Q: What does r²SCAN+D3(BJ)-ATM give for a two-dimensional (2D) nanosheet of CaOCl?
A: The ionization potential is 7.58 eV.

Task: estimate the GGA-PBEsol result for the (110) Cu2SiSeTe2 surface (Cmc21, orthorhombic) (12.1 Å slab).
Answer: electron affinity (EA) 4.66 eV

Q: What does DFT-LDA give for a neutral silicon vacancy (next to 3 Ge and 1 Si) in Ge3Si5 (I-42m, tetragonal) (supercell of 64 atoms, under germanium-rich conditions) (remark: doubtful: it includes the strain energy of another functional's geometry)?
A: The energy of formation is 3.33 eV.

Task: estimate the r²SCAN+rVV10 result for palladium incorporated on the nickel sublattice in Rb2Co2NiS4 (Fmmm, orthorhombic) (substitution level 1/4).
Answer: total spin magnetic moment of the cell 8 μB and maximum spin magnetic moment on a single atom 1.039 μB

Q: What does PET-MAD-S 1.6 (machine-learned potential) give for the (100) surface of LaIr2In2 (I4/mmm) (6.4 Å film)?
A: The γ_surf is 1.28 J/m².

Task: estimate the GGA-PBEsol result for arsenic incorporated on the oxygen sublattice (next to 2 Ge and 1 Pd) in a sheet of Pd2GeO6 (substitution level 1/30).
Answer: substitution energy E_sub 3.53 eV

Q: What does MACE-MPA-0 (machine-learned potential) give for RuCuAl3 (I4mm, tetragonal) (remark: without LO-TO splitting)?
A: The maximum zone-center phonon frequency (no LO-TO splitting) is 386 cm⁻¹.

Task: estimate the HISS result for the (110) Fe3Co2Ni surface (P4mm, tetragonal) (6.9 Å slab) (remark: doubtful).
Answer: vacuum work function 3.87 eV

Task: estimate the vdW-DF-cx result for Pd2AuSn4 (C2/m) (remark: doubtful: it includes the strain energy of another functional's geometry).
Answer: formation energy per atom -0.27 eV per atom

Task: estimate the optB88-vdW result for the (100) surface of ScHfIr2 (I4/mmm) (8.8 Å film).
Answer: vacuum work function 4.51 eV

Task: estimate the SCAN+rVV10 result for a neutral niobium vacancy (next to 1 Ge, 4 Nb, 4 Ni and 4 Si) in Nb2Ni2GeSi (P4mm, tetragonal) (24-atom supercell).
Answer: density of states within about 0.4 eV of the Fermi energy 0.626 states/eV per atom

Q: What does r²SCAN give for LiVSi2O6 clinopyroxene (C2/c, monoclinic)?
A: The maximum spin magnetic moment on a single atom is 1.632 μB.

Q: What does EAM (force field) give for the (100) Ta2Ni3 surface (P4/nmm, tetragonal) (6.3 Å slab)?
A: The γ_surf is 2.18 J/m².

Q: What does HSE give for the (11-20) RbLiRuF6 surface (P312, trigonal) (7.9 Å slab)?
A: The maximum spin magnetic moment on a single atom is 2.144 μB.

Q: What does HSE give for the (10-10) C14 Laves phase KAg2 surface (9.9 Å slab) (remark: doubtful: it includes the strain energy of another functional's geometry)?
A: The γ_surf is 0.24 J/m².

Task: estimate the GGA-PBEsol result for a neutral lanthanum vacancy (next to 5 Ge and 2 Pd) in La3PdGe3 (Imm2, orthorhombic) (35-atom supercell).
Answer: density of states within about 0.4 eV of the Fermi energy 0.750 states/eV per atom

Q: What does DFT-LDA give for SrAg2SbAs (P4/nmm, tetragonal) (remark: doubtful)?
A: The density of states within about 0.2 eV of the Fermi energy is 0.420 states/eV per atom.

Task: estimate the r²SCAN+D3(BJ) result for ZrV2SnSe8 (C2, monoclinic).
Answer: formation energy per atom -0.85 eV per atom

Q: What does ωB97X give for Sr2AlNbO6 (Fm-3m)?
A: The calculated widest band gap in the vicinity of the Fermi level is 9.672 eV and the calculated E_gap (HOMO-LUMO) is 9.672 eV.

Task: estimate the HLE16 result for the (10-10) Rb2PuCl6 surface (P-3m1, trigonal) (6.3 Å slab).
Answer: electron affinity (EA) 7.18 eV

Q: What does MS1 give for a neutral Al vacancy in Sr2AlGeAs (P-1) (30-atom cell)?
A: The calculated widest band gap in the vicinity of the Fermi level is 0.495 eV and the calculated E_gap (HOMO-LUMO) is 0.000 eV.

Task: estimate the SevenNet-l3i5 (machine-learned potential) result for Ga4AlP4Sb (Cm, monoclinic).
Answer: elastic-constant Debye temperature TD 348.3 K

Q: What does GGA-PBEsol give for Ta substituting for Ti (10-fold site) in Ti2PtNiSi2 (R3m) (1 in 8)?
A: The substitution energy E_sub is 1.29 eV.

Q: What does WC give for a neutral gold vacancy in ScNi2Au (P4/mmm, tetragonal) (32-atom supercell) (remark: doubtful)?
A: The density of states within about 0.4 eV of the Fermi energy is 0.191 states/eV per atom.